formula, space group, method, result
Ca2C3, "Fdd2, #43", r²SCAN, calculated density 2.56 g/cm³; energy above the convex hull of competing phases 129 meV per atom; cohesion energy 5.55 eV/atom
PdNb2S5, "Cmcm, #63", r2SCAN+rVV10, calculated density 4.55 g/cm³; energy above the convex hull of competing phases 98 meV per atom; cohesion energy 5.12 eV/atom
NaBiFe2O5, "P4/mmm, #123", r2SCAN+U, calculated density 6.12 g/cm³; energy above the convex hull of competing phases 56 meV per atom
Cr2AsO6, "C2/m, #12", r²SCAN, calculated density 5.36 g/cm³; cohesion energy 4.92 eV/atom
AsP, P213, GGA-PBE, calculated density 4.02 g/cm³; energy above the convex hull of competing phases 73 meV per atom; cohesion energy 3.15 eV/atom
ScIrTe, F-43m, GGA-PBE, calculated density 9.50 g/cm³; energy above the convex hull of competing phases 65 meV per atom; cohesion energy 5.51 eV/atom; total density of states (TDOS) at EF 0.02 per eV per atom
EuPd2Au, "P4/mmm, #123", r²SCAN, calculated density 12.53 g/cm³; energy above the convex hull of competing phases 45 meV per atom; cohesion energy 4.09 eV/atom; total density of states (TDOS) at EF 1.20 per eV per atom
scheelite-type LuCrO4, -, GGA-PBEsol, calculated density 7.27 g/cm³; total density of states (TDOS) at EF 0.44 per eV per atom